First-principles data

When aniline adsorbed on W(110), with half a layer of O in threefold hollows (2×1) (coverage 0.88 per nm², intact) is calculated with rev-vdW-DF2, the shortest adsorbate–surface N–W distance is 2.36 Å.